Simulation summary

| Formula | Case | Functional | Remark | Result |
|---|---|---|---|---|
| the reaction AlH3* → AlH2* + H* on Mo(110) | - | harmonic transition-state theory on optB88-vdW//rev-vdW-DF2 | the same calculation in rev-vdW-DF2 missed its lab check on barriers | base-10 logarithm of the forward reaction rate constant in s⁻¹ at 200 °C 9.2; base-10 logarithm of the forward reaction rate constant in s⁻¹ at 300 °C 9.8; base-10 logarithm of the forward reaction rate constant in s⁻¹ at 400 °C 10.2; log10 k_b (s⁻¹ per site, unit coverages) at 300 °C 7.5; log10 of the reactive uptake coefficient per gas-surface collision at T = 300 °C 0.0 |
| reaction Al(C2H5)2(acac)* → Al(C2H5)2* + acac* on Al-terminated θ-CuAl2(001) | acac: acetylacetonate | harmonic transition-state theory on optB88-vdW//rev-vdW-DF2 | the same calculation in rev-vdW-DF2 missed its lab check on barriers; the surface itself rearranges; DFT didn't follow the whole path | base-10 logarithm of the forward reaction rate constant in s⁻¹ at 200 °C 3.0; base-10 logarithm of the forward reaction rate constant in s⁻¹ at 300 °C 4.9; base-10 logarithm of the forward reaction rate constant in s⁻¹ at 400 °C 6.2; log10 k_b (s⁻¹ per site, unit coverages) at 300 °C 9.2; log10 of the reactive uptake coefficient per gas-surface collision at T = 300 °C 0.0 |
| surface reaction CH3CH2CH3_ads → CH3CH2CH2_ads + H_ads on single-crystal Ru(10-11) | - | harmonic transition-state theory on RPBE//rev-vdW-DF2 | the reactant is unbound in this method, so this means little | base-10 logarithm of the forward reaction rate constant in s⁻¹ at 200 °C 5.1; base-10 logarithm of the forward reaction rate constant in s⁻¹ at 300 °C 6.3; base-10 logarithm of the forward reaction rate constant in s⁻¹ at 400 °C 7.1 |
| reaction Ru(acac)2(CO)* → Ru(acac)(CO)* + acac* on Al-terminated RuAl(100) | acac: acetylacetonate | harmonic transition-state theory on RPBE//rev-vdW-DF2 | no saddle was found on the path | base-10 logarithm of the forward reaction rate constant in s⁻¹ at 200 °C 5.1; base-10 logarithm of the forward reaction rate constant in s⁻¹ at 300 °C 6.5; base-10 logarithm of the forward reaction rate constant in s⁻¹ at 400 °C 7.4; log10 k_b (s⁻¹ per site, unit coverages) at 300 °C 5.2 |
| Langmuir–Hinshelwood step MoH2* + H* → MoH* + H2* on the Si-terminated (10-11) plane of hexagonal-phase MoSi2 | - | harmonic transition-state theory on RPBE//rev-vdW-DF2 | the surface itself rearranges; an adsorbed atom has sunk below the surface; the saddle is only one stage's, and another may be higher; DFT didn't follow the whole path | lg(k_f/s⁻¹) at 200 °C, site-normalised, unit coverages 6.6; lg(k_f/s⁻¹) at 300 °C, site-normalised, unit coverages 7.8; lg(k_f/s⁻¹) at 400 °C, site-normalised, unit coverages 8.7 |
| cleavage of surface-bound SiI2N(C(CH3)(NCH3))(CH3) into SiIN(C(CH3)(NCH3))(CH3) and I adsorbates on MnP-type RhSi(011) with silicon termination (lattice constants b < a < c) | - | harmonic transition-state theory on r²SCAN+rVV10//rev-vdW-DF2 | the same calculation in rev-vdW-DF2 missed its lab check on barriers; the saddle has no imaginary mode on a rigid slab | base-10 logarithm of the forward reaction rate constant in s⁻¹ at 200 °C 12.3; base-10 logarithm of the forward reaction rate constant in s⁻¹ at 300 °C 12.3; base-10 logarithm of the forward reaction rate constant in s⁻¹ at 400 °C 12.3; log10 k_b (s⁻¹ per site, unit coverages) at 300 °C 6.2 |
| the reaction TiBr* → Ti* + Br* on N/Ti-terminated TiN(100) | - | harmonic transition-state theory on optB88-vdW//rev-vdW-DF2 | the same calculation in rev-vdW-DF2 missed its lab check on barriers | base-10 logarithm of the forward reaction rate constant in s⁻¹ at 200 °C 2.3; base-10 logarithm of the forward reaction rate constant in s⁻¹ at 300 °C 4.2; base-10 logarithm of the forward reaction rate constant in s⁻¹ at 400 °C 5.4; log10 k_b (s⁻¹ per site, unit coverages) at 300 °C 13.1 |
| the reaction Si3H8* → SiH3SiHSiH3* + H* on Si-terminated NiSi2(111) | - | harmonic transition-state theory on r²SCAN+rVV10//rev-vdW-DF2 | the same calculation in rev-vdW-DF2 missed its lab check on barriers | base-10 logarithm of the forward reaction rate constant in s⁻¹ at 200 °C 7.7; base-10 logarithm of the forward reaction rate constant in s⁻¹ at 300 °C 8.5; base-10 logarithm of the forward reaction rate constant in s⁻¹ at 400 °C 9.1; log10 k_b (s⁻¹ per site, unit coverages) at 300 °C 0.1; log10 of the reactive uptake coefficient per gas-surface collision at T = 300 °C -3.9 |
| reaction W(N(CH3)2)* → W* + N(CH3)2* on Si-terminated tetragonal WSi2(112) | - | harmonic transition-state theory on rev-vdW-DF2 | this method missed its lab check on barriers; the saddle has no imaginary mode on a rigid slab; the barrier may be too low, as DFT didn't follow the whole path | base-10 logarithm of the forward reaction rate constant in s⁻¹ at 200 °C -2.0; base-10 logarithm of the forward reaction rate constant in s⁻¹ at 300 °C 0.3; base-10 logarithm of the forward reaction rate constant in s⁻¹ at 400 °C 1.9; log10 k_b (s⁻¹ per site, unit coverages) at 300 °C 6.2 |
| the reaction cyclo[CH(SiCl)CHCHCHCH]* → (Cp)* + SiCl* on Si-terminated ZrSi2(021) (axes c < a < b) | - | harmonic transition-state theory on RPBE//rev-vdW-DF2 | - | base-10 logarithm of the forward reaction rate constant in s⁻¹ at 200 °C 11.2; base-10 logarithm of the forward reaction rate constant in s⁻¹ at 300 °C 11.7; base-10 logarithm of the forward reaction rate constant in s⁻¹ at 400 °C 12.1; log10 k_b (s⁻¹ per site, unit coverages) at 300 °C 4.4 |
| AlH(CH3)2F* dissociation to AlH(CH3)2* + F* on the IrAl(110) surface exposing both Al and Ir | - | harmonic transition-state theory on optB88-vdW//rev-vdW-DF2 | the same calculation in rev-vdW-DF2 missed its lab check on barriers; a bond is so stretched that an adsorbate may be little more than its pieces | base-10 logarithm of the forward reaction rate constant in s⁻¹ at 200 °C 3.5; base-10 logarithm of the forward reaction rate constant in s⁻¹ at 300 °C 5.3; base-10 logarithm of the forward reaction rate constant in s⁻¹ at 400 °C 6.6; log10 k_b (s⁻¹ per site, unit coverages) at 300 °C 10.2 |
| reaction Ti(N(CH3)2)3(Cp)* → Ti(N(CH3)2)2(Cp)* + N(CH3)2* on Si-terminated C54-TiSi2(111) | - | harmonic transition-state theory on optB88-vdW//rev-vdW-DF2 | the same calculation in rev-vdW-DF2 missed its lab check on barriers | base-10 logarithm of the forward reaction rate constant in s⁻¹ at 200 °C 4.9; base-10 logarithm of the forward reaction rate constant in s⁻¹ at 300 °C 6.3; base-10 logarithm of the forward reaction rate constant in s⁻¹ at 400 °C 7.3; log10 k_b (s⁻¹ per site, unit coverages) at 300 °C 0.6; log10 of the reactive uptake coefficient per gas-surface collision at T = 300 °C -2.8 |